Relaxed structures from a DFT study of an NbOI2-type monolayer of TaOCl2

They can include metastable forms, forms that only their symmetry keeps from distorting, and reference structures, such as a clean host or a free molecule. Many lattices were held, and may come from another functional.

A free-standing sheet (4 Cl, 2 O and 2 Ta atoms), relaxed in r2SCAN+rVV10:
8
Lattice="3.8319 0 0 0 6.6185 0 0 0 18" pbc="T T F"
Cl 0.05 0 7.037
Cl 0.05 3.309 7.31
Ta 0.049 1.445 9
O 1.965 1.527 9
O 1.965 5.091 9
Ta 0.05 5.173 9
Cl 0.05 3.309 10.69
Cl 0.05 0 10.963

A free-standing sheet (4 Cl, 2 O and 2 Ta atoms), relaxed in r2SCAN+rVV10 with the lattice free:
8
Lattice="3.8317 0.0004 0 -0.0002 6.6182 0 0 0 18" pbc="T T F"
Cl 0.05 0 7.037
Cl 0.049 3.309 7.31
Ta 0.049 1.445 9
O 1.965 1.528 9
O 1.965 5.091 9
Ta 0.05 5.173 9
Cl 0.049 3.309 10.69
Cl 0.05 0 10.963

A free-standing sheet (4 Cl, 2 O and 2 Ta atoms), relaxed in r2SCAN:
8
Lattice="3.8376 0 0 0 6.6525 0 0 0 18" pbc="T T F"
Cl 0.05 0 7.038
Cl 0.05 3.326 7.317
Ta 0.05 1.45 9
O 1.968 1.528 9
O 1.968 5.125 9
Ta 0.05 5.203 9
Cl 0.05 3.326 10.683
Cl 0.05 0 10.962

A free-standing sheet (4 Cl, 2 O and 2 Ta atoms), relaxed in r2SCAN with the lattice free:
8
Lattice="3.8376 0.0004 0 -0.0002 6.6522 0 0 0 18" pbc="T T F"
Cl 0.05 0 7.038
Cl 0.05 3.326 7.317
Ta 0.049 1.45 9
O 1.968 1.528 9
O 1.968 5.125 9
Ta 0.05 5.203 9
Cl 0.05 3.326 10.683
Cl 0.05 0 10.962

A free-standing sheet (4 Cl, 2 O and 2 Ta atoms), relaxed in PBEsol:
8
Lattice="3.8397 0 0 0 6.6052 0 0 0 18" pbc="T T F"
Cl 0.05 0 7.055
Cl 0.05 3.303 7.32
Ta 0.05 1.45 9
O 1.97 1.528 9
O 1.969 5.078 9
Ta 0.05 5.155 9
Cl 0.05 3.303 10.68
Cl 0.05 0 10.945

A free-standing sheet (4 Cl, 2 O and 2 Ta atoms), relaxed in PBEsol with the lattice free:
8
Lattice="3.8396 0.0004 0 -0.0003 6.6048 0 0 0 18" pbc="T T F"
Cl 0.05 0 7.055
Cl 0.049 3.302 7.32
Ta 0.049 1.45 9
O 1.969 1.528 9
O 1.969 5.077 9
Ta 0.05 5.154 9
Cl 0.049 3.302 10.68
Cl 0.05 0 10.945

A free-standing sheet (4 Cl, 2 O and 2 Ta atoms), relaxed in LDA:
8
Lattice="3.819 0 0 0 6.5434 0 0 0 18" pbc="T T F"
Cl 0.049 0 7.067
Cl 0.049 3.272 7.325
Ta 0.049 1.442 9
O 1.959 1.523 9
O 1.959 5.02 9
Ta 0.049 5.102 9
Cl 0.049 3.272 10.675
Cl 0.049 0 10.933

A free-standing sheet (4 Cl, 2 O and 2 Ta atoms), relaxed in LDA with the lattice free:
8
Lattice="3.8191 0.0003 0 -0.0005 6.5436 0 0 0 18" pbc="T T F"
Cl 0.049 0 7.067
Cl 0.049 3.272 7.325
Ta 0.049 1.442 9
O 1.959 1.523 9
O 1.958 5.021 9
Ta 0.049 5.102 9
Cl 0.049 3.272 10.675
Cl 0.049 0 10.933
